Calculated properties

## SiOCH, modeled as methylated amorphous SiO2 with 2.8 Si-CH3 and 1.4 OH per nm², reaction O-[C3H9Si]* + Si2Cl6 → O-Si(SiCl3)Cl2* + [C3H9Si]Cl at a full inhibitor layer of (dimethylamino)trimethylsilane (bound by SiMe3(NMe2) + H* → SiC3H9* + C2H7N; 0.7 per nm²), 1.45 nm² cell
rev-vdW-DF2//r2SCAN+rVV10 results
remark: not checked against measurements; an unconfirmed saddle; one patch of a glass that a learned potential made; the slab may have a lower form
apparent activation energy relative to the separated reactants: 1.94 eV
activation barrier relative to the adsorbed state: 2.40 eV